Simulation summary

Calculations on a P4mm PbTiO3(001) slab between two RuO2-terminated SrRuO3(001) electrodes held at the same potential (21 cation planes thick, ending in PbO, cubic perovskite SrRuO3 strained to fit the film, abrupt single-domain model, at the interface that the polarization points toward) with r2SCAN+rVV10 (remark: not checked against measurements) yield an areal number density of film Pb to electrode Ru contacts of 26.6 per nm², a shortest contact distance between film Pb and electrode Ru atoms of 3.26 Å, an average Pb(film)–Ru(electrode) contact distance of 3.26 Å, an areal number density of film Pb to electrode Sr contacts of 6.6 per nm², a shortest contact distance between film Pb and electrode Sr atoms of 3.86 Å and an average Pb(film)–Sr(electrode) contact distance of 3.86 Å.